DFT results

tungstenite (tungsten(IV) sulfide) (space group P63/mmc), N-vacancy pair (N_S–V_S), 2H polytype, at the measured lattice, charge -1, atom: W with 1 N at 1.99 Å and 4 S at 2.39 to 2.41 Å, 2.0 Å from the defect / r²SCAN / W Bader charge q (ground state): 1.37 e / change in W Bader charge relative to the perfect crystal: -0.01 e
2H-tungsten(IV) selenide, N at the Se position, 2H polytype, at the measured lattice, charge -1 / r²SCAN / W Bader charge averaged over 3 atoms located 2.0 Å from the center of the defect: 1.31 e / atoms-in-molecules (AIM) charge of one selenium atom 2.9 Å from the defect's center: -0.54 e / Se Bader charge averaged over 6 atoms located 3.3 Å from the center of the defect: -0.57 e / W Bader charge averaged over 3 atoms located 3.9 Å from the center of the defect: 1.10 e / Se Bader charge averaged over 3 atoms located 4.2 Å from the center of the defect: -0.57 e
bare Al(111) slab, W atom (in F5W; bonded to 5 F, and to 2 Al of the surface) of reacted WF6 (split into F5W (on Al) and F (on Al)), coverage 0.91 per nm² / r2SCAN on r2SCAN+rVV10 geometries (remark: other products may be lower) / ground-state q_Bader(W): 1.47 e / Q_Bader of W (final state, incl. core-hole charge): 1.18 e / ΔN_Bader of the adsorbate (core-hole state minus ground state, overestimates charge transfer): 1.17
W(110)–amorphous Al2O3–W(110) junction with O added at an areal density of 6.2 nm⁻², W atom (bonded to 1 O at 2.08 Å and 9 W at 2.58 to 3.21 Å; in the electrode's outer plane) in a stack / r²SCAN (remark: one small model of the interface; the stack has a lower, rebuilt form) / q_Bader(W) in the ground state: 0.12 e
one W atom on free-standing monolayer 1H-WSe2 with a vacancy of one W and all its six Se neighbours, where it lands / r2SCAN+rVV10 / Bader charge of W: 0.73 e / Hirshfeld moment on W: 0.00 Bohr magnetons / total spin magnetic moment: 0 Bohr magnetons / minimum W–Se distance: 2.59 Å / d_min(W-W): 2.94 Å
amorphous Pd78Cu6Si16 with one Pd atom replaced by W, mean over sites / r²SCAN (remark: a learned potential made the glass) / Bader charge of W: 1.05 e / atomic volume of W from Bader analysis: 14.3 Å3 / atomic magnetic moment of W: 0.0 Bohr magnetons / nearest-neighbor distance of W: 2.51 Å
bare W(110) slab, surface W atom (bonded to H and 10 W, and to C of the adsorbate; level with the adsorbate-free surface's top heavy atom) beside reacted Ta(NMe2)5 (split into C8H24N4Ta (on W) and C2H6N (on W)), coverage 0.88 per nm² / r2SCAN on r2SCAN+rVV10 geometries (remark: other products may be lower) / ground-state q_Bader(W): 0.05 e / Q_Bader of W (final state, incl. core-hole charge): -0.53 e
RuAl (ruthenium monoaluminide) (space group Pm-3m), W at the Ru position / r²SCAN / Bader charge on W: -0.30 e / W magnetic moment: 0.0 Bohr magnetons / relaxation volume: 5.1 Å3 / minimum W-Ru distance: 2.63 Å / minimum W-Al distance: 2.65 Å
InGaZnO4 (indium gallium zinc oxide) (space group P2/m), Li-W pair (Li_Zn–W_In), Ga and Zn ordered in rows, charge +2, on the In site with 6 O at 2.15 to 2.21 Å, atom: W with 6 O at 1.84 to 2.06 Å, part of the defect / r²SCAN / W Bader charge q (ground state): 3.06 e
one W atom on free-standing pristine graphene, where it lands / r2SCAN+rVV10 / Bader charge of W: 0.35 e / Hirshfeld moment on W: 5.07 Bohr magnetons / total spin magnetic moment: 6 Bohr magnetons / minimum W–C distance: 2.41 Å
additional tungsten atom in the amorphous Ta2N matrix, relaxed from the largest voids, mean over sites / r²SCAN (remark: a learned potential made the glass) / net Bader charge on W in the relaxed resting position: 0.11 e / QTAIM atomic volume of W at the equilibrium position: 17.4 Å3 / μ(W) at the equilibrium site: 0.0 Bohr magnetons / nearest-neighbour distance from W at its equilibrium position: 2.06 Å
lone tungsten atom on a free-standing one-layer 1H-WS2 membrane with a top-side S vacancy dimer, where it lands from below / r2SCAN+rVV10 / Bader charge of W: 1.14 e / Hirshfeld moment on W: 0.00 Bohr magnetons / total spin magnetic moment: 0 Bohr magnetons / d_min(W-W): 2.24 Å / minimum W–S distance: 2.26 Å
tantalum nitride Ta4N3 (space group I4/mmm), W–vacancy pair moving on the Ta sublattice, an ordered alloy / r²SCAN / tungsten Bader net charge in the minimum-energy state: 0.95 e / W magnetic moment in the lowest-energy configuration: 0.0 Bohr magnetons / ΔV_rel (ground state): -5.4 Å3 / minimum W-N distance in the ground state: 2.07 Å
one W atom on free-standing monolayer 1H-MoS2 with a 21.8° tilt boundary of pentagons and heptagons, with S-S bonds, where it lands / r2SCAN+rVV10 / Bader charge of W: 1.31 e / minimum W–S distance: 2.34 Å / minimum W–Mo distance: 2.56 Å
single W atom on freestanding 1T-SnS2 monolayer with two S vacancies at nearest sites on opposite faces, where it lands / r2SCAN+rVV10 / Bader charge of W: 0.95 e / Hirshfeld moment on W: 0.00 Bohr magnetons / total spin magnetic moment: 0 Bohr magnetons / minimum W–S distance: 2.21 Å / minimum W–Sn distance: 2.59 Å
bare NiSi(010), in the setting Pnma, whose b is the shortest axis, W atom (bonded to 6 F, and to Si of the surface) of intact adsorbed WF6, coverage 0.89 per nm² / r2SCAN on r2SCAN+rVV10 geometries (remark: the thin slab distorts; the surface is metastable, as it has a lower form; partly dissociated, with a bond stretched by over 18%; at best metastable, as a reacted form is lower) / ground-state q_Bader(W): 2.60 e / Q_Bader of W (final state, incl. core-hole charge): 2.24 e / ΔN_Bader of the adsorbate (core-hole state minus ground state, overestimates charge transfer): 1.21